Calculated properties

CuMn(CO3)2 (space group No. 2), start: HSE06 by G0W0@HSE06 => band gap by G0W0 from HSE06 4.33 eV, least direct gap within one spin by G0W0 from HSE06 4.37 eV, splitting of the conduction edge between the spins by G0W0 from HSE06 2.56 eV, splitting of the valence edge between the spins by G0W0 from HSE06 1.07 eV
ZrTi2Nb (space group F-43m) by r2SCAN meta-GGA => density 6.10 g/cm³, energy above competing phases 103 meV/atom, cohesive energy 5.27 eV/atom, states at Fermi level 1.43 per eV per atom